Computed values

bare Al(111), ordered monolayer of the phosphonic acid C2H7O3P (R-PO(OH)2 → RPO3H* + ½ H2, R = ethyl), 4.15 molecules per nm², 2 per cell by BEEF-vdW on rev-vdW-DF2 geometries (remark: this kind of calculation missed its lab check; such changes were mostly too negative; a thicker slab binds a little more weakly) → work function shift ΔΦ on coating -1.77 eV
clean monoclinic ZrO2(001), ordered monolayer of the carboxylic acid C7H6O2 (R-COOH → RCOO* + H*, R = phenyl, H* on a surface anion), coverage 2.48 molecules nm⁻², 2 per surface cell by rev-vdW-DF2 (remark: this kind of calculation missed its lab check; such changes were mostly too negative; the surface may rebuild to a lower form; includes a rearrangement of the surface) → ΔWF upon coating (vacuum-level offset, band bending not included) -1.81 eV
bare hex-La2O3(0001), ordered monolayer of the phosphonic acid C12H27O3P (R-PO(OH)2 → RPO3H* + H*, R = dodecyl, H* on a surface anion), coverage 3.74 molecules nm⁻², 2 per surface cell by rev-vdW-DF2 (remark: this kind of calculation missed its lab check; such changes were mostly too negative; protons moved, so the layer isn't quite the equation's product; includes a rearrangement of the surface) → ΔWF upon coating (vacuum-level offset, band bending not included) -0.23 eV
clean TiC(100) surface, ordered monolayer of the phosphonic acid C8H19O3P (R-PO(OH)2 → RPO3H* + ½ H2, R = octyl), coverage 4.29 molecules nm⁻², 2 per surface cell by r2SCAN+rVV10 on rev-vdW-DF2 geometries (remark: this kind of calculation missed its lab check; such changes were mostly too negative) → work function shift ΔΦ on coating -0.16 eV
rutile SnO2, clean (110) surface, ordered monolayer of the phosphonic acid C11H25O4P (R-PO(OH)2 → RPO3H* + H*, R = 11-hydroxyundecyl, H* on a surface anion), coverage 3.11 molecules nm⁻², 2 per surface cell by r2SCAN+rVV10 on rev-vdW-DF2 geometries (remark: this kind of calculation missed its lab check; sensitive to the slab's thickness; such changes were mostly too negative; a proton has passed between the heads, so the equation gives their average form) → ΔWF upon coating (vacuum-level offset, band bending not included) -1.42 eV
bare tetragonal SrTiO3(001), SrO-ended, ordered monolayer of the phosphonic acid C10H6F17O3P (R-PO(OH)2 → RPO3H* + H*, R = 1H,1H,2H,2H-perfluorodecyl, H* on a surface anion), 2.2 molecules per nm², 2 per cell by BEEF-vdW on rev-vdW-DF2 geometries (remark: this kind of calculation missed its lab check; such changes were mostly too negative; protons moved, so the layer isn't quite the equation's product; includes a rearrangement of the surface) → ΔWF upon coating (vacuum-level offset, band bending not included) 2.52 eV
bare AlN(10-10), ordered monolayer of the amine C8H19N (R-NH2 → RNH2*, R = octyl), 3.24 molecules per nm², 1 per cell by r2SCAN+rVV10 on rev-vdW-DF2 geometries (remark: this kind of calculation missed its lab check; such changes were mostly too negative; protons moved, so the layer isn't quite the equation's product) → ΔWF upon coating (vacuum-level offset, band bending not included) -0.29 eV
unmodified copper (100), ordered monolayer of the sulfonic acid C6H6O3S (R-SO3H → RSO3* + ½ H2, R = phenyl), coverage 5.26 molecules nm⁻², 2 per surface cell by optB88-vdW on rev-vdW-DF2 geometries (remark: this kind of calculation missed its lab check; such changes were mostly too negative; noisy by about 0.05 eV) → work function shift ΔΦ on coating -1.70 eV
clean RuAl(110) surface, ordered monolayer of the carboxylic acid C7H5F9O2 (R-COOH → RCOO* + ½ H2, R = 1H,1H,2H,2H-perfluorohexyl), coverage 3.19 molecules nm⁻², 2 per surface cell by BEEF-vdW on rev-vdW-DF2 geometries (remark: this kind of calculation missed its lab check; r2SCAN+rVV10's magnetism here may be an artefact; such changes were mostly too negative) → work function shift ΔΦ on coating 0.98 eV
hydroxylated α-Al2O3(0001) (15.3 bridging OH/nm²), ordered monolayer of the silanetriol C6H7F9O3Si (O-H* + R-Si(OH)3 → O-Si(OH)2R* + H2O, R = 1H,1H,2H,2H-perfluorohexyl), coverage 2.56 molecules nm⁻², 1 per surface cell by r2SCAN+rVV10 on rev-vdW-DF2 geometries (remark: this kind of calculation missed its lab check; such changes were mostly too negative; the silanes aren't cross-linked) → ΔWF upon coating (vacuum-level offset, band bending not included) 0.91 eV
bare GaN(10-10), ordered monolayer of the phosphonic acid C11H25O3P (R-PO(OH)2 → RPO3H* + H*, R = undecyl, H* on a surface anion), 4.06 molecules per nm², 2 per cell by rev-vdW-DF2 (remark: this kind of calculation missed its lab check; such changes were mostly too negative; protons moved, so the layer isn't quite the equation's product) → ΔWF upon coating (vacuum-level offset, band bending not included) 0.49 eV
unmodified platinum (111), ordered monolayer of the carboxylic acid C13H26O2 (R-COOH → RCOO* + ½ H2, R = dodecyl), coverage 3.75 molecules nm⁻², 1 per surface cell by BEEF-vdW on rev-vdW-DF2 geometries (remark: this kind of calculation missed its lab check; such changes were mostly too negative) → work function shift ΔΦ on coating -1.69 eV
unmodified silver (111), ordered monolayer of the amine C10H6F17N (R-NH2 → RNH2*, R = 1H,1H,2H,2H-perfluorodecyl), coverage 3.47 molecules nm⁻², 1 per surface cell by BEEF-vdW on rev-vdW-DF2 geometries (remark: this kind of calculation missed its lab check; such changes were mostly too negative) → work function shift ΔΦ on coating -1.05 eV
bare Au(111), ordered monolayer of the amine C8H19N (R-NH2 → RNH2*, R = octyl), 5.49 molecules per nm², 2 per cell by BEEF-vdW on rev-vdW-DF2 geometries (remark: this kind of calculation missed its lab check; such changes were mostly too negative; without the herringbone reconstruction; not every molecule is bonded to the surface) → work function shift ΔΦ on coating -2.03 eV
clean β-Mo2N(001), ordered monolayer of the carboxylic acid C19H38O2 (R-COOH → RCOO* + ½ H2, R = octadecyl), coverage 5.54 molecules nm⁻², 1 per surface cell by optB88-vdW on rev-vdW-DF2 geometries (remark: this kind of calculation missed its lab check; r2SCAN+rVV10's magnetism here may be an artefact; such changes were mostly too negative; noisy by about 0.05 eV) → work function shift ΔΦ on coating -0.99 eV
unmodified tungsten (110), ordered monolayer of the carboxylic acid C9H18O2 (R-COOH → RCOO* + ½ H2, R = octyl), coverage 4.72 molecules nm⁻², 1 per surface cell by rev-vdW-DF2 (remark: this kind of calculation missed its lab check; such changes were mostly too negative; a carboxylate has bent over, and binds through its carbon too) → work function shift ΔΦ on coating -1.18 eV
bare TiN(100), ordered monolayer of the sulfonic acid C4H10O3S (R-SO3H → RSO3* + ½ H2, R = butyl), 3.74 molecules per nm², 1 per cell by optB88-vdW on rev-vdW-DF2 geometries (remark: this kind of calculation missed its lab check; such changes were mostly too negative; noisy by about 0.05 eV) → work function shift ΔΦ on coating 1.12 eV
unmodified ruthenium (0001), ordered monolayer of the phosphonic acid C6H6F9O3P (R-PO(OH)2 → RPO3H* + ½ H2, R = 1H,1H,2H,2H-perfluorohexyl), coverage 3.17 molecules nm⁻², 2 per surface cell by r2SCAN+rVV10 on rev-vdW-DF2 geometries (remark: this kind of calculation missed its lab check; such changes were mostly too negative) → work function shift ΔΦ on coating -0.44 eV
unmodified rhodium (111), ordered monolayer of the phosphonic acid C11H23O3P (R-PO(OH)2 → RPO3H* + ½ H2, R = undec-10-enyl), coverage 4.02 molecules nm⁻², 1 per surface cell by rev-vdW-DF2 (remark: this kind of calculation missed its lab check; such changes were mostly too negative) → work function shift ΔΦ on coating -1.47 eV
unmodified niobium (110), ordered monolayer of the carboxylic acid C11H5F17O2 (R-COOH → RCOO* + ½ H2, R = 1H,1H,2H,2H-perfluorodecyl), coverage 3.26 molecules nm⁻², 1 per surface cell by r2SCAN+rVV10 on rev-vdW-DF2 geometries (remark: this kind of calculation missed its lab check; such changes were mostly too negative; a carboxylate has bent over, and binds through its carbon too) → work function shift ΔΦ on coating 0.58 eV
unmodified nickel (111), ordered monolayer of the carboxylic acid C7H5F9O2 (R-COOH → RCOO* + ½ H2, R = 1H,1H,2H,2H-perfluorohexyl), coverage 2.4 molecules nm⁻², 1 per surface cell by r2SCAN+rVV10 on rev-vdW-DF2 geometries (remark: this kind of calculation missed its lab check; such changes were mostly too negative) → work function shift ΔΦ on coating 0.33 eV
(0001) plane of low quartz (α-SiO2) with a silanol number of 9.7 OH/nm² (all geminal), ordered monolayer of the aminosilane C15H36N2Si (O-H* + R-SiMe2(NMe2) → O-SiMe2R* + HNMe2, R = 11-aminoundecyl), coverage 2.44 molecules nm⁻², 2 per surface cell by rev-vdW-DF2 (remark: this kind of calculation missed its lab check; such changes were mostly too negative) → ΔWF upon coating (vacuum-level offset, band bending not included) -0.62 eV
bare WC(0001), ending in W, ordered monolayer of the carboxylic acid C7H6O2 (R-COOH → RCOO* + ½ H2, R = phenyl), coverage 4.55 molecules nm⁻², 2 per surface cell by optB88-vdW on rev-vdW-DF2 geometries (remark: this kind of calculation missed its lab check; such changes were mostly too negative; noisy by about 0.05 eV) → work function shift ΔΦ on coating -1.82 eV
wurtzite ZnO, clean (10-10) surface, ordered monolayer of the carboxylic acid C9H18O2 (R-COOH → RCOO* + H*, R = octyl, H* on a surface anion), coverage 4.47 molecules nm⁻², 3 per surface cell by r2SCAN+rVV10 on rev-vdW-DF2 geometries (remark: this kind of calculation missed its lab check; such changes were mostly too negative) → ΔWF upon coating (vacuum-level offset, band bending not included) -0.60 eV
bare rutile TiO2(110), ordered monolayer of the carboxylic acid C12H22O2 (R-COOH → RCOO* + H*, R = undec-10-enyl, H* on a surface anion), 5.23 molecules per nm², 2 per cell by BEEF-vdW on rev-vdW-DF2 geometries (remark: this kind of calculation missed its lab check; sensitive to the slab's thickness; such changes were mostly too negative; not every molecule is bonded to the surface; protons moved, so the layer isn't quite the equation's product) → ΔWF upon coating (vacuum-level offset, band bending not included) -1.48 eV
bare β-Ga2O3(010), ordered monolayer of the thiol C10H5F17S (R-SH → RS* + H*, R = 1H,1H,2H,2H-perfluorodecyl, H* on a surface anion), 1.46 molecules per nm², 1 per cell by rev-vdW-DF2 (remark: this kind of calculation missed its lab check; such changes were mostly too negative) → ΔWF upon coating (vacuum-level offset, band bending not included) -0.93 eV
clean NiAl(110) surface, ordered monolayer of the phosphonic acid C10H6F17O3P (R-PO(OH)2 → RPO3* + H2, R = 1H,1H,2H,2H-perfluorodecyl), coverage 3.46 molecules nm⁻², 2 per surface cell by optB88-vdW on rev-vdW-DF2 geometries (remark: this kind of calculation missed its lab check; such changes were mostly too negative; noisy by about 0.05 eV) → work function shift ΔΦ on coating 0.22 eV
H/Si(110) (1 ML, on-top sites), ordered monolayer of the alkyne C8H6 (Si-H* + R-C≡CH → Si-CH=CHR*, R = phenyl), coverage 3.19 molecules nm⁻², 2 per surface cell by r2SCAN+rVV10 on rev-vdW-DF2 geometries (remark: this kind of calculation missed its lab check; such changes were mostly too negative) → ΔWF upon coating (vacuum-level offset, band bending not included) -0.68 eV
unmodified tantalum (110), ordered monolayer of the phosphonic acid C12H11O3P (R-PO(OH)2 → RPO3H* + ½ H2, R = biphenyl-4-yl), coverage 4.35 molecules nm⁻², 2 per surface cell by BEEF-vdW on rev-vdW-DF2 geometries (remark: this kind of calculation missed its lab check; such changes were mostly too negative) → work function shift ΔΦ on coating -2.41 eV
clean MgO(100) surface, ordered monolayer of the carboxylic acid C5H10O2 (R-COOH → RCOO* + H*, R = butyl, H* on a surface anion), coverage 4.55 molecules nm⁻², 2 per surface cell by rev-vdW-DF2 (remark: this kind of calculation missed its lab check; such changes were mostly too negative) → ΔWF upon coating (vacuum-level offset, band bending not included) 0.79 eV